Computed values

Calculations on the reaction HfCpCl3* → HfCl3* + (Cp)* on Hf/N-terminated HfN(100) with rev-vdW-DF2 (remark: DFT didn't follow the whole path) yield a Hf-C bond length in the transition state (breaking bond) of 2.35 angstrom, a magnitude of the imaginary frequency at the transition state in the rigid-slab approximation of 52 1/cm, a q_ads(TS), net Bader charge of -1.01 e and a ΔE_ZPE‡ for the forward reaction of -0.07 eV.